DFT results

Crystal; Space group; Case; Theory; N(E) within ~0.4 eV of E_F [states/eV per atom]
AgCu2Al4; R-3m; neutral Cu vacancy, 28-atom cell; r2SCAN; 0.287